First-principles data

r2SCAN predicts that an In atom (bonded to 6 O; to 5 O without the defect; 3.42 Å from the defect) at an O vacancy holding one H (charge +1; as H on metal; the missing O was bonded to 4 In; nearest metals In at 2.0 Å, In at 2.3 Å, In at 2.4 Å, In at 2.4 Å and In at 3.4 Å) in a-InGaZnO (In:Ga:Zn = 3:1:2) (remark: not checked against measurements; a learned potential made the glass; the structure isn't a minimum in HSE06; includes a lasting rearrangement of the glass; without the cell's charged background, about 0.2 eV higher per unit of positive charge; with the core hole its sign may differ) has an initial-state In 1s binding-energy shift (relative to its element's mean in the defect-free film) of 0.13 eV and an initial-state In 1s binding-energy shift (relative to the same atom without the defect) of -0.12 eV.
HSE06 on r2SCAN geometries gives an O atom (bonded to 2 In and 2 Zn; 2.83 Å from the defect) at an O vacancy holding two H (charge 0; as two H on metals; the missing O was bonded to 2 In and 2 Zn; nearest metals In at 2.1 Å, Zn at 2.2 Å, Zn at 2.3 Å, In at 2.3 Å and Zn at 3.3 Å) in amorphous In-Zn oxide (In:Zn = 2:1) (remark: such values missed their lab check; a learned potential made the glass) a quadrupole coupling C_Q of ¹⁷O of -1.59 MHz.
rev-vdW-DF2 gives substitutional H at a top-layer Si site of the Si-terminated CoSi₂(111) surface (H sits at the side of the vacancy, whose formation is included) (remark: metastable, as the impurity lies lower away from the site) a height of H above the clean surface's top atoms of -0.42 Å, a displacement of H from the lattice site of 1.00 Å, a distance from H to the nearest Si of 1.70 Å, a distance from H to the nearest Co of 1.85 Å, a Bader charge of H of -0.41 e and a largest displacement of a host atom of 0.08 Å.
B2GP-PLYP-D3(BJ)//ωB97X-D3(BJ) predicts that the gas-phase dissociative ionization e⁻ + AlH3(PH3) → AlH3 + PH3⁺ + 2 e⁻ (remark: not checked against measurements) has a thermochemical threshold energy at 0 K of 10.27 eV.
rev-vdW-DF2//r2SCAN+rVV10 gives the reaction N-H* + MoCl5 → N-MoCl4* + HCl on a-Si₂N₂O surface with 1.7 NH₂ nm⁻², 3.4 OH nm⁻² and 3.4 NH nm⁻² (supercell area of 1.18 nm²) (remark: r2SCAN+rVV10 missed its lab check on barriers; its edge-sharing tetrahedra may be unusually reactive; one patch of a glass that a learned potential made; the slab has a lower form) a transition-state energy (relative to the separated reactants) of -0.37 eV.
r2SCAN predicts that B at an W site in a-WN (mean of the per-site values) (remark: not checked against measurements; a learned potential made the glass; only 2 sites gave a value; sites were chosen for an easy hop of the host's atom) has a barrier to hop into a neighbouring W vacancy of 1.06 eV.
r2SCAN+rVV10 predicts that tetragonal (P42/nmc) Hf₀.₅Zr₀.₅O₂ co-doped with Al on 6.25% and Sc on 6.25% of the cation sites, with compensating vacancies on 3.12% of the O sites (fully relaxed, single Hf₁₄Zr₁₄Al₂Sc₂O₆₂ SQS) (remark: not checked against measurements; the tetragonal cell is distorted, and is tetragonal only on average) has a shortest edge of the pseudocubic cell of 5.061 Å, a middle edge of the pseudocubic cell of 5.079 Å and a longest edge of the pseudocubic cell of 5.142 Å.
LAK ΔSCF on r2SCAN geometries predicts that an O atom (neighbours Ga at 1.81 Å (which has 4 O), Ga at 1.83 Å (4 O), In at 2.18 Å (6 O)) in low-density a-InGaZnO₄ (ρ = 5.53 g/cm³) (quenched sample no. 5, free of defects) (remark: not checked against measurements; a learned potential made the glass) has a core-level O 1s binding-energy shift (relative to its element's mean in the defect-free film) of -0.14 eV.